Simulation summary

PaO(OH)Se (P2₁/m, #11) by r2SCAN shifted to the HSE06 gap → n(589 nm) at 9° from the a axis 3.10, principal refractive index at 589 nm (axis nearly normal to the ab plane) 3.42, n (E ∥ b, λ = 589 nm) 3.57
C₉H₁₃NO₄ (P2₁, #4) by r2SCAN+rVV10 shifted to the HSE06 gap → index of refraction at 589 nm for light polarized 43° from the c-axis 1.53, n (E ∥ b, λ = 589 nm) 1.59, n(589 nm) at 28° from the a axis 1.68
Bi₆WO₁₂ (R3̄, #148) by r2SCAN shifted to the HSE06 gap + spin-orbit coupling → ordinary refractive index at 589 nm 2.62, n (E ∥ c, λ = 589 nm) 2.60
BiTeBr (P3m1, #156) by r2SCAN+rVV10 shifted to the HSE06 gap → ordinary refractive index at 589 nm 4.00, n (E ∥ c, λ = 589 nm) 3.45
SrAl2SiO6 (C2/c) by r2SCAN shifted to the HSE06 gap → refractive index at 589 nm normal to the bc plane 1.61, n (E ∥ b, λ = 589 nm) 1.62, n (E ∥ c, λ = 589 nm) 1.65
Li₃AgU₂Te₆ (C2/m, #12) by r2SCAN+rVV10 shifted to the HSE06 gap → n(589 nm) at 5° from the a axis 2.49, n (E ∥ b, λ = 589 nm) 2.93, principal refractive index at 589 nm (axis nearly normal to the ab plane) 3.07
KMn₂O(HPO₄)(PO₄) (P2₁/m, #11) by r2SCAN+U shifted to the HSE06 gap → n (E ∥ b, λ = 589 nm) 1.78, 589 nm index of refraction with vibration direction approximately normal to (100) 1.84, index of refraction at 589 nm for light polarized 4° from the c-axis 1.88
MoO₂(OH)₂·H₂O (Pc, #7) by r2SCAN+rVV10 shifted to the HSE06 gap → n(589 nm) at 21° from the a axis 1.93, n (E ∥ b, λ = 589 nm) 2.01, index of refraction at 589 nm for light polarized 34° from the c-axis 2.02; vs experimental value: MoO3(H2O)2 (sidwillite, P21/c): refractive index = 2.21 (at 589 nm, middle principal value)
AgCrSe₂ (R3̄m, #166) by r2SCAN shifted to the HSE06 gap → ordinary refractive index at 589 nm 3.51, n (E ∥ c, λ = 589 nm) 3.65
AuInSnSe₃ (Cmcm, #63) by r2SCAN+rVV10 shifted to the HSE06 gap → na(589 nm) 4.41, n (E ∥ b, λ = 589 nm) 4.79, n (E ∥ c, λ = 589 nm) 4.98
Pb₂PoI₂ (R3̄m, #166) by r2SCAN shifted to the HSE06 gap + spin-orbit coupling → ordinary refractive index at 589 nm 3.96, n (E ∥ c, λ = 589 nm) 5.06
Cs2HoTmSe4 (P2/m) by r2SCAN+rVV10 shifted to the HSE06 gap → refractive index at 589 nm normal to the ab plane 2.37, n (E ∥ b, λ = 589 nm) 2.46, na(589 nm) 2.46
Bi2SnS4 (Pnma) by r2SCAN+rVV10 shifted to the HSE06 gap → na(589 nm) 4.84, n (E ∥ b, λ = 589 nm) 5.20, n (E ∥ c, λ = 589 nm) 4.86
C6H2N14O4 (P21/c) by r2SCAN+rVV10 shifted to the HSE06 gap → n(589 nm) at 39° from the a axis 1.74, n (E ∥ b, λ = 589 nm) 1.89, index of refraction at 589 nm for light polarized 27° from the c-axis 2.12
AgInTeS (I212121) by r2SCAN+rVV10 shifted to the HSE06 gap → na(589 nm) 3.06, n (E ∥ b, λ = 589 nm) 3.09, n (E ∥ c, λ = 589 nm) 3.00
Sm2Mo3O12 (C2/c) by r2SCAN shifted to the HSE06 gap → n (E ∥ b, λ = 589 nm) 2.10, index of refraction at 589 nm for light polarized 22° from the c-axis 2.16, n(589 nm) at 41° from the a axis 2.19
MnBO₃ (P2₁/m, #11) by r2SCAN+U shifted to the HSE06 gap → n(589 nm) at 34° from the a axis 1.92, n (E ∥ b, λ = 589 nm) 2.19, index of refraction at 589 nm for light polarized 17° from the c-axis 2.24
MgPo(BO₃)₂ (R3̄, #148) by r2SCAN shifted to the HSE06 gap + spin-orbit coupling → ordinary refractive index at 589 nm 2.19, n (E ∥ c, λ = 589 nm) 2.06
ordered AgGa₀.₅Al₀.₅S₂ (I4̄, #82) by r2SCAN shifted to the HSE06 gap → ordinary refractive index at 589 nm 2.48, n (E ∥ c, λ = 589 nm) 2.43
CsSr₂Br₅ (Immm, #71) by r2SCAN+rVV10 shifted to the HSE06 gap → na(589 nm) 1.78, n (E ∥ b, λ = 589 nm) 1.80, n (E ∥ c, λ = 589 nm) 1.80
Tl4Bi2S5 (Pnma) by r2SCAN shifted to the HSE06 gap + spin-orbit coupling → na(589 nm) 4.47, n (E ∥ b, λ = 589 nm) 4.50, n (E ∥ c, λ = 589 nm) 4.24
KErIn₂I₆ (R3, #146) by r2SCAN+rVV10 shifted to the HSE06 gap → ordinary refractive index at 589 nm 2.28, n (E ∥ c, λ = 589 nm) 2.20
K₂BePo₂ (Ibam, #72) by r2SCAN+rVV10 shifted to the HSE06 gap → na(589 nm) 2.50, n (E ∥ b, λ = 589 nm) 2.54, n (E ∥ c, λ = 589 nm) 2.66
C₁₅H₂₂AlNO (P1̄, #2) by r2SCAN+rVV10 shifted to the HSE06 gap → n(589 nm) at 28° from the a axis 1.56, 589 nm refractive index along an indicatrix axis inclined at 21° to b 1.72, principal refractive index at 589 nm (axis nearly normal to the ab plane) 1.93